Computed values

At the r2SCAN level, ZnO (space group P63mc) (wurtzite structure, in shear on (11-22) along [11-2-3], other stresses relaxed) shows a Zn-O bond length (most elongated bond of this type) under a shear strain of 15.9% of 2.004 angstrom, a Zn-O bond length (most elongated bond of this type) under a shear strain of 17.5% of 2.013 angstrom, a Zn-O bond length (most elongated bond of this type) under a shear strain of 18.4% of 2.021 angstrom, a Zn-O bond length (most elongated bond of this type) under a shear strain of 19.2% of 2.037 angstrom and a Zn-O bond length (most elongated bond of this type) under a shear strain of 21% of 2.206 angstrom.